Simulation summary

Compound  Symmetry  System  Functional  Remark  Computed band gap [eV]
HfZrTiSe₆  No. 8  -  HSE06+D3(BJ)  -  0.37
CdSn₃O₄  No. 38  +1% biaxial strain in the (001) plane  HSE06+D3(BJ)  doubtful  0.70